Q: What does DFT (LDA) give for lanthanum oxyselenide [P3̄m1]?
A: The hole mass (harmonic mean over directions) is 0.961 m_e.

Q: What does DFT-PBE give for La₄N₂Se₃ [Pnnm]?
A: The hole mass (harmonic mean over directions) is 1.165 m_e, the shear modulus (Hill average) is 29.63 GPa and the Young's modulus (Hill average) is 75.55 GPa.

Q: What does DFT-PBEsol give for monoclinic hafnia (remark: doubtful)?
A: The hole mass (harmonic mean over directions) is 2.615 m_e.

Q: What does mBJ give for lithium indium oxide [R3̄m] (remark: doubtful)?
A: The hole mass (harmonic mean over directions) is 1.500 m_e.